Simulation summary

harmonic transition-state theory on rev-vdW-DF2 predicts that the reaction SiH3CH3* → CH3* + SiH3* on Si-terminated IrSi(011) (axes b < a < c) precovered with 3.2 (Cp) per nm² (1.57 nm² cell) (remark: this method missed its lab check on clean surfaces' barriers; only an estimate, as no saddle converged) has a log10 of the forward rate coefficient in s⁻¹ at 200 °C of -8.0, a log10 of the forward rate coefficient in s⁻¹ at 300 °C of -4.7, a log10 of the forward rate coefficient in s⁻¹ at 400 °C of -2.3, a log10 of the backward rate constant in site⁻¹ s⁻¹ at 300 °C and unit coverages of -14.2 and a log10 of the reactive sticking probability at 300 °C, assuming no blocking by the layer of -17.3.
r2SCAN with HSE06 band edges gives the point defect Ti_{i} in α-Al2O3 (remark: a lower state may be missing; the guest may have taken a host atom's site; a further charge may be stable) a most positive thermodynamically stable charge state of 4 e.
rev-vdW-DF2 gives the reaction SiHOC(CH3)(CHC(CH3)(O))* → acac* + SiH* on Cu(111) (acac: acetylacetonate) (remark: not checked against measurements) a reaction energy E_rxn, non-interacting separate adsorbates of 0.58 eV.
HSE06 at r2SCAN's lattice gives a N_{O}-Hf_{Si} pair in alpha-quartz SiO2 (charge +2, C1 symmetry) a nitrogen–oxygen bond distance in the defect center of 1.311 Å.
r2SCAN-D4//ωB97X-D3(BJ) predicts that the gas-phase DEA reaction InClI2 + e⁻ → InClI⁻ + I (remark: not checked against measurements) has an E_th (thermochemical, 0 K) of -0.66 eV.
rev-vdW-DF2 predicts that Hf in place of one Al atom 1.1 Å below the Al-terminated Al3Ta(110) surface has a height h of Hf above the top atoms of the bare surface of -1.18 Å, a shift of Hf from its lattice site of 0.12 Å, a nearest-neighbor Hf–Al distance of 2.81 Å, a nearest-neighbor Hf–Ta distance of 2.82 Å, a Hf Bader charge of 0.75 e and a maximum displacement of the host atoms of 0.11 Å.
HSE06+D3(BJ)//r2SCAN+rVV10 gives Mo_6/m-HfO2(-111) (clean surface) (unreacted with the surface) (remark: the same calculation in r2SCAN+rVV10 missed its lab check) an energy of the heaped or upright form less the flat-lying form of -0.91 eV.
r2SCAN ΔSCF on HSE06 geometries predicts that an N atom (bonded to 4 Ga at 1.94 to 1.95 Å; 1.0 Å into the GaN from the interface at the N face (000-1) of GaN) in a stack of epitaxial Al0.25Ga0.75N on GaN(0001) with no misfit strain relaxation (remark: atoms' shifts narrowly missed their lab check; one small model of the interface; the alloy is an ordered stand-in) has a N 1s core-level shift with respect to the mean binding energy in the GaN interior of -0.04 eV.
RPBE//rev-vdW-DF2 gives the reaction C2H2* → 2 CH* on Ir(111) precovered with 7.8 CH per nm² (1.03 nm² cell) (remark: the barrier may be too high, as the path starts above the reactants' lowest state; any barrier to entering the layer is left out) an E_TS relative to the gas-phase reactant of -0.16 eV.
r2SCAN predicts that a H_{i}-F_{i} pair in zinc-blende SiGe (an ordered alloy, charge 0, C3v symmetry, local vibrational mode: the highest of 5, mainly a stretch of Ge-H) (remark: rough, as the stretch pulls hard on its neighbours) has a harmonic frequency shift on replacing the defect's hydrogen with deuterium of -576.3 cm⁻¹ and a ν(H)/ν(D) (harmonic, H → D at the defect) of 1.409.
r2SCAN+rVV10 gives the polar Pca2₁ phase of ZrO2 with 12.5 cat.% Ce (stress-free, one quasi-random Zr28Ce4O64 cell, uniform polarization reversal with oxygen crossing the cation planes, through Pbcm) (remark: not checked against measurements) a ΔE_sw (switching barrier) of 129.2 meV per formula unit, an energy of the switched state referenced to the as-built state, dopants staying on the same sites of -0.2 meV per formula unit and a switched charge density along c divided by two (P_s) of 70.7 μC/cm2.
r2SCAN+rVV10 predicts that a free-standing (100) film of 6 cation layers cut from polar orthorhombic (Pca21) Hf0.5Zr0.5O2 (polar axis c, Hf and Zr in alternate planes, at +3% biaxial strain, bare) (remark: not checked against measurements; it may have no barrier to the lower form; only metastable) has an average bond length in cation layer 1 from the positive polar surface of 2.064 Å, an average bond length in cation layer 2 from the positive polar surface of 2.159 Å, an average bond length in cation layer 3 from the positive polar surface of 2.164 Å, an average bond length in cation layer 4 from the positive polar surface of 2.157 Å, an average bond length in cation layer 5 from the positive polar surface of 2.116 Å and an average bond length in cation layer 6 from the positive polar surface of 2.049 Å.
ωB97M-V/SMD//B3LYP-D4 gives the combined attack of HF and H3O⁺ on a B(OH)2-NHSiH3 cluster representing SiBN with B–N bond rupture in aqueous medium (3 further explicit waters, etchant at 1 mol/L, its parts already together, associative path) (remark: this method missed its lab check) a Gibbs free energy of the reactant complex relative to the separated reactants at 25 °C of 27.4 kJ/mol, a Gibbs free energy of the first transition state (B-F bond formation and H transfer) relative to the separated reactants at 25 °C of 33.6 kJ/mol, a ΔG of the adduct intermediate with respect to the separate reactants at 25 °C of -16.7 kJ/mol, a Gibbs free energy change ΔG on going from the separated reactants to the second TS (B–N scission) at 25 °C of 8.3 kJ/mol and a ΔG_PC relative to isolated reactants (T = 25 °C) of -36.1 kJ/mol.
r2SCAN predicts that an O atom (bonded to 2 Ga and 1 Zn; 2.67 Å from the defect) at interstitial H (charge -1; as H on metal; nearest metals Ga at 1.8 Å, In at 2.0 Å, Ga at 2.9 Å, In at 2.9 Å and In at 3.0 Å) in amorphous InGaZnO4 (remark: such values missed their lab check; a learned potential made the glass; usually not the lowest form at this charge) has a ¹⁷O NMR quadrupolar coupling parameter C_Q of 3.89 MHz and a η_Q of 0.58.
LDA predicts that Ge-doped rutile TiO2 (1 Ge replacing Ti in 8 formula units) ((101) film clamped to the lattice of SnO2, space group P1, the ideal rutile cell's axes) (remark: not checked against measurements; the cell is polar, so this may be a frozen ferroelectric's response; undoped rutile TiO2 comes out much too soft; includes local shifts around the defects) has an ionic polarization calculated from formal charges of 19.4 μC/cm2.
r2SCAN-D4//ωB97X-D3(BJ) gives the gas-phase dissociation ZrCl2(NMe2)2 → ZrCl2(NMe2) + NMe2 (remark: not checked against measurements) a dissociation energy at 0 K of 3.60 eV.
transition-state theory on HSE06-D3(BJ)//r2SCAN+rVV10 gives tetrakis(dimethylamido)hafnium adsorbed on a full inhibitor layer of trichloro(propyl)silane (bound by Si(nPr)Cl3 + H* → SiC3H7Cl2* + HCl; 2.6 per nm²), less one molecule per cell, on amorphous Si3N4 film surface with NH2 and NH site densities of 4.3 and 4.3 nm⁻², respectively (1.16 nm² cell, gas at 10 Pa) (remark: not checked against measurements; a better pose may have been missed; one patch of a glass that a learned potential made; the slab has a lower form; with estimated vibrations) a log10 of the equilibrium fractional coverage by the intact molecule at 250 °C, ignoring reactions of -9.5.
r2SCAN+rVV10 gives the reaction Cl* + H* → HCl(g) (recombinative desorption) at the two atoms of one dimer (Si-Cl and Si-H) on otherwise adsorbate-free Si(001)-2×1 at +3.0% in-plane strain (2.51 nm² cell) (remark: this method missed its lab check on barriers; a bare dimer is flat rather than buckled in some state; no saddle was found; on this stretched face a flat dimer may be lower) a barrier height of 2.94 eV.
B2GP-PLYP-D3(BJ)//ωB97X-D3(BJ) gives the gas-phase dissociation Si(CH2SiMe3)F3 → Si(CH2SiMe3)F2 + F (remark: not checked against measurements) a dissociation energy at 0 K of 6.97 eV.
B2GP-PLYP-D3(BJ)//ωB97X-D3(BJ) predicts that the gas-phase dissociative ionization e⁻ + GaH3(NMe3) → GaH2(NMe3) + H⁺ + 2 e⁻ (remark: not checked against measurements) has an E_th (thermochemical, 0 K) of 17.09 eV.
HSE06 on r2SCAN geometries predicts that an O atom (bonded to 1 In, 1 Ga and 1 Zn; 3.29 Å from the defect) at an O vacancy holding one H (charge -1; as H on metal; the missing O was bonded to 3 In and 1 Ga; nearest metals Ga at 1.6 Å, In at 1.7 Å, In at 2.3 Å, In at 2.5 Å and Ga at 3.7 Å) in amorphous In-Ga-Zn oxide (In:Ga:Zn = 3:2:1) (remark: such values missed their lab check; a learned potential made the glass; it may ionize in a larger cell; metals trap two of the electrons, and in HSE06 such forms are almost never as stable as charge +1) has a ¹⁷O NMR quadrupolar coupling parameter C_Q of 5.08 MHz.
r2SCAN+rVV10 predicts that a zb-GaN supercell with Zn substituted at 18.8% of the cation positions and 6.25% of the N positions emptied to compensate (stress-free, one quasi-random Ga39Zn9N45 cell) (remark: not checked against measurements) has a total energy relative to the wurtzite structure of 31.6 meV per formula unit.
r2SCAN-D4/SMD//B3LYP-D4 predicts that hydrolytic Si–N scission by liquid H2O in a Si(NH2)3-NHSiF3 cluster representing silicon nitride (3 further explicit waters, in pure water, associative path) (remark: this method missed its lab check; probably overstates the barrier, as another protonated group would leave first; ωB97M-V's Si-N barriers are far below those from measured etch rates) has an effective activation Gibbs energy at 25 °C (maximum rise above the lowest preceding minimum, reactants and off-path minima included) of 91.6 kJ/mol and a per-bond log10 TST rate (rate in s⁻¹) in water alone at T = 25 °C of -3.3.
r2SCAN gives Se substituting for Au at an intrinsic stacking fault (ISF) on (111) in Au in Fm-3m (remark: this method missed its lab check; a lower structure may be missing) a Δγ per 1% of sites (dilute random solution estimate) of -6.6 mJ/m².
HSE06 gives Pd adatom defect on a suspended 1T-SnS2 monolayer (remark: not checked against measurements) a binding energy of the free neutral atom to the sheet (positive if bound) of 2.64 eV.
rev-vdW-DF2 predicts that the reaction Ta(NH2)I3* → Ta(NH)I3* + H* on N-terminated ε-TaN(10-11) (remark: this method missed its lab check; the barrier may be far too high, as the path may not begin at the reactant's lowest pose; no saddle was found on the path; a reactant or product has no intact minimum; further bonds break past the saddle) has a maximum energy along the proposed reaction path, relative to the adsorbed reactant of 0.69 eV.
PBEsol gives the band of the antisymmetric C-H stretch of CH3 bonded to Ru and Si (2 modes per cell) at the reacting site before the step Cl* + SiMe3* → SiMe3Cl (earlier: SiMe3Cl dissociates at its bond to Cl) on bare Ru(0001) (1.0 nm² cell) (remark: not checked against measurements) an I_IR per cell (E ⊥ surface) of 0.7 km/mol.
ωB97M-V//ωB97X-D3(BJ) gives gas-phase negative ion formation via e⁻ + CH2FCH2 → C2H3F + H⁻ (parent molecule: 2-fluoroethyl radical) (remark: not checked against measurements) an E_th (thermochemical, 0 K) of 0.60 eV.
ωB97M-V//ωB97X-D3(BJ) predicts that the gas-phase dissociative electron attachment e⁻ + HfCl(NMe2)2 → Hf(NMe2)2⁻ + Cl (remark: not checked against measurements) has an E_th (thermochemical, 0 K) of 5.23 eV.
r2SCAN gives an In atom (neighbours O at 2.12, 2.13, 2.20 and 2.21 Å; nearest metal Zn at 3.02 Å; 1.86 Å from the defect) with the most spin in its sphere at an O vacancy (charge +1; the missing O was bonded to 2 In and 1 Zn; nearest metals In at 1.9 Å, In at 2.0 Å, Zn at 2.1 Å, Zn at 3.4 Å and Zn at 3.4 Å) in amorphous indium zinc oxide with an atomic In:Zn ratio of 1:1 (remark: a learned potential made the glass; it may ionize in a larger cell; this form is never the stable one in HSE06) a s-projected atomic spin population (PAW sphere) of 0.096 electrons, a spin-up minus spin-down p occupancy of the atom's PAW sphere of 0.067 electrons and a d contribution to the atomic spin moment inside the PAW sphere of 0.002 electrons.
PBE0-D3(BJ)//ωB97X-D3(BJ) predicts that the gas-phase dissociation TiCpH → TiH + Cp (remark: not checked against measurements) has a dissociation energy at 0 K of 4.26 eV.
rev-vdW-DF2 gives cyclo[CH2CH2CHCHCH] adsorbed on Mo(321) (remark: this method missed its lab check) a ΔE_f [CH4(g)/H2(g) reference] of 3.09 eV.